Q: What does PBEsol+U give for EuHCl [P4/nmm]?
A: The net magnetic moment μ is 2.33 Bohr magnetons per atom.

Task: estimate the r2SCAN meta-GGA result for tetragonal Zr₂FeIr₂CoAl₂ [No. 115] (+0.5% strain applied along the [001] axis).
Answer: net magnetic moment μ 0.12 Bohr magnetons per atom

Task: estimate the DFT (PBEsol) result for tetragonal Fe₄Ni₅ [No. 87] (under 15 GPa pressure).
Answer: net magnetic moment μ 1.43 Bohr magnetons per atom

Task: estimate the LDA+SOC result for orthorhombic MnPdP [No. 59] (spin-parallel state).
Answer: net magnetic moment μ 0.60 Bohr magnetons per atom

Q: What does r2SCAN meta-GGA give for tetragonal NiZrGeAs [No. 129] ([110]–[001] shear strain: +1.5%)?
A: The net magnetic moment μ is 0.09 Bohr magnetons per atom.

Q: What does r2SCAN meta-GGA give for tetragonal U₂IrC₂ [No. 139]?
A: The net magnetic moment μ is 0.53 Bohr magnetons per atom.

Task: estimate the HSE06 hybrid DFT result for monoclinic WCo₄Rh₄ [No. 8] ((100) in-plane biaxial strain of +1%).
Answer: net magnetic moment μ 1.02 Bohr magnetons per atom

Task: estimate the HSE06 hybrid DFT result for monoclinic NiGeF₄ [No. 15] (under 3 GPa pressure).
Answer: net magnetic moment μ 0.33 Bohr magnetons per atom

Task: estimate the BEEF-vdW result for trigonal Fe₂Co₃Ge [No. 164].
Answer: net magnetic moment μ 1.70 Bohr magnetons per atom

Task: estimate the DFT (PBEsol) result for tetragonal Sr₂NiSO₆ [No. 87].
Answer: net magnetic moment μ 0.20 Bohr magnetons per atom

Q: What does DFT-LDA give for cubic TiTe₂ [No. 205]?
A: The net magnetic moment μ is 0.00 Bohr magnetons per atom.

Q: What does rSCAN give for cubic CoAuAl [No. 216] (remark: not the ground state)?
A: The net magnetic moment μ is 0.62 Bohr magnetons per atom.